DFT results

Calculations on Cr2AlInSe6 in Cm, #8 with r²SCAN+rVV10 yield an average distance from Al to its 4 nearest neighbors of 2.406 Å and an average distance from In to its 4 nearest neighbors of 2.561 Å.
Calculations on InAlGa2P2Sb2 in P1, #1 with r²SCAN yield an average distance from Al to its 4 nearest neighbors of 2.532 Å.
With r²SCAN+D3(BJ), we obtain for In2Al2Se3Te in Pm, #6 an average distance from Al to its 4 nearest neighbors of 2.517 Å.
Calculations on InAl3P3Sb in Pm with r²SCAN yield an average distance from Al to its 4 nearest neighbors of 2.466 Å.
With r²SCAN, we obtain for Cd3Al2GaAs3Se3 in Cm an average distance from Al to its 4 nearest neighbors of 2.469 Å and an average distance from Ga to its 4 nearest neighbors of 2.481 Å.
With r²SCAN, we obtain for Al3InPSb3 in Pm, #6 an average distance from Al to its 4 nearest neighbors of 2.613 Å and an average distance from In to its 4 nearest neighbors of 2.745 Å.
Calculations on Ga4Al3InAs6Sb2 in Cm, #8 with r²SCAN yield an average distance from Al to its 4 nearest neighbors of 2.522 Å and an average distance from In to its 4 nearest neighbors of 2.632 Å.
With r²SCAN, we obtain for Al2InSb3 in Cmc21 an average distance from Al to its 4 nearest neighbors of 2.677 Å.
With HSE, we obtain for In8AlGaP6Sb4 in C2 an average distance from Al to its 4 nearest neighbors of 2.554 Å and an average distance from Ga to its 4 nearest neighbors of 2.559 Å.
With r²SCAN, we obtain for ScGaAlInN4 in Pm an average distance from Al to its 4 nearest neighbors of 1.947 Å and an average distance from In to its 4 nearest neighbors of 2.119 Å.
With HSE, we obtain for In3Al4P2As5 in Cm, #8 an average distance from Al to its 4 nearest neighbors of 2.460 Å.
With r²SCAN, we obtain for InAl3GaSb5 in Cm, #8 an average distance from Al to its 4 nearest neighbors of 2.680 Å and an average distance from Ga to its 4 nearest neighbors of 2.674 Å.
With r²SCAN, we obtain for In4AlGa5As8Bi2 in C2, #5 an average distance from Al to its 4 nearest neighbors of 2.595 Å and an average distance from Ga to its 4 nearest neighbors of 2.560 Å.
Calculations on Cu2AlGaSe2Te2 in C2, #5 with HSE yield an average distance from Al to its 4 nearest neighbors of 2.527 Å and an average distance from Ga to its 4 nearest neighbors of 2.545 Å.
Calculations on Mg2Al3GaO8 in Cm, #8 with r²SCAN yield an average distance from Al to its 4 nearest neighbors of 1.877 Å and an average distance from Ga to its 4 nearest neighbors of 1.957 Å.
With HSE, we obtain for CaLaAlS4 in P21/m, #11 an average distance from Al to its 4 nearest neighbors of 2.226 Å.
Calculations on AlGaTe5 in Cmc21, #36 with r²SCAN+rVV10 yield an average distance from Al to its 4 nearest neighbors of 2.657 Å.
With r²SCAN, we obtain for MgGaAlS3Se in Cm, #8 an average distance from Al to its 4 nearest neighbors of 2.290 Å.
With HSE06+D3, we obtain for Al2Ga4Te3S3 in Cm an average distance from Al to its 4 nearest neighbors of 2.469 Å.
Calculations on Ga4AlIn3As6Sb2 in Cm with r²SCAN yield an average distance from Al to its 4 nearest neighbors of 2.547 Å and an average distance from In to its 4 nearest neighbors of 2.657 Å.
With r²SCAN+D3(BJ), we obtain for Al2InGaSe2S2 in Cm, #8 an average distance from Al to its 4 nearest neighbors of 2.427 Å.
Calculations on Al6PAs2Sb3 in Cm, #8 with HSE yield an average distance from Al to its 4 nearest neighbors of 2.552 Å.
Calculations on Al2InGaP3Sb in Amm2 with HSE yield an average distance from Al to its 4 nearest neighbors of 2.453 Å.
With GGA-PBEsol, we obtain for Ca2Ni4AlGa3 in C222, #21 an average distance from Al to its 4 nearest neighbors of 2.413 Å.